Computed values

Calculations on Fe3Ir2PdNi6 [Pmm2] (-2.4% biaxial strain in the (001) plane) with HSE06 hybrid DFT yield a mean density of states in a window of roughly ±0.4 eV centred on EF of 0.266 states/eV per atom, a spin polarisation near the Fermi level of 8.21 % and a largest atomic spin magnetic moment of 3.547 μB.
With PET-OMAD-S (machine-learned potential), we obtain for Sr2Zn3Al5 [P-4m2] a compression modulus of 54 GPa.
Calculations on Rh₅GaP [P4/mmm] with HSE06 hybrid DFT yield a calculated electronic band gap of 0.0 eV.
Calculations on BaMgNi5P2 [P4/mmm] (+1% uniaxial strain along [110]) with GGA-PBEsol yield a V/N of 15 Å3/atom.
Calculations on SrCaSnO₄ [Cmcm] with HSE06 hybrid DFT yield a V/N of 14 Å3/atom.
With GGA-PBEsol, we obtain for MgY2Ni9 [R3m] (-1.5% biaxial strain in the (10-10) plane) a mean density of states in a window of roughly ±0.4 eV centred on EF of 1.003 states/eV per atom, a spin polarisation near the Fermi level of -14.43 %, a largest atomic spin magnetic moment of 0.215 μB, an energy difference ΔE with respect to the unstrained lattice of 4.853 meV atom⁻¹ and an average in-plane stress (tensile positive) of -4.002 GPa.
With r2SCAN meta-GGA, we obtain for TiRuAl [Amm2] (-3% [001] uniaxial strain) a lattice constant a of 8.083 Å, a unit-cell parameter b of 5.271 Å, a c-axis length of 8.554 Å, a mass density of 6.413 g/cc, a mean nearest-neighbor separation of 2.566 Å and a minimum first-shell distance around Ti of 2.728 Å.
Calculations on RuCuAl₄ [P4/mmm] ((001) biaxial strain, ε = +0.75%) with DFT-LDA yield a mean density of states in a window of roughly ±0.2 eV centred on EF of 0.444 states/eV per atom, an energy difference ΔE with respect to the unstrained lattice of 0.701 meV atom⁻¹ and an average in-plane stress (tensile positive) of 1.208 GPa.